DFT results

We ran DFT (PBE) on tetragonal ordered PbSe0.2Te0.8 [I4/mmm, no. 139] and found that its computed minimum vertical band gap is 0.449 eV.

We ran DFT (PBE) on rhombohedral In2AlGaSb4 [R3m, no. 160] and found that its lattice parameter along the a axis is 4.548 Å and its unit-cell edge length c is 44.57 Å.

We ran DFT (PBE) on K9Te3H2F [P-3m1] and found that its electron effective mass is 0.53 m₀.

We ran DFT (r2SCAN) on Pb on the Zr site (Pb_{Zr}) (site 2 of 2) in monoclinic HfZr2TiN4 [P2/m, no. 10] (1 in 8) and found that its lattice parameter along the a axis is 5.526 Å, its lattice parameter b is 3.225 Å, its unit-cell edge length c is 5.568 Å, its mean distance between the dopant and its 6 nearest neighbours is 2.441 Å and its relative change in volume per atom is 3.070 %.